Computed values

## ordered MnAlSi$_{0.75}$Ge$_{0.25}$ (I4mm, no. 107)
PET-OMat-S (machine-learned potential) results
K$_{0}$: 134 GPa